First-principles data

Calculations on SnGe3 [P3m1, no. 156] with DFT (PBEsol) yield a cell length a of 4.156 angstrom, a unit-cell edge length c of 6.869 angstrom, a density ρ of 5.439 g/cm^3, a mean NN distance of 2.514 angstrom and an average distance between Ge and its 4 nearest neighbours of 2.541 angstrom. With DFT (PBEsol), we obtain for Al4P3Sb [R3m, no. 160] a cell length a of 3.978 angstrom, a unit-cell edge length c of 39.21 angstrom, a density ρ of 2.990 g/cm^3, a mean NN distance of 2.398 angstrom and a shortest interatomic contact of 2.363 angstrom. With PBE0@PBE, we obtain for the (100) surface plane of BaLiTeF [P4/nmm, no. 129] (4.5-Å-thick slab) a calculated band gap of 3.65 eV. Calculations on Mo2RuIrO8 [P2/m, no. 10] with MACE-MPA-0 (machine-learned potential) (remark: doubtful: it relaxed to a cell whose proportions differ from the given one's by over 8%) yield a mean atomic volume of 11.6 Å³ per atom.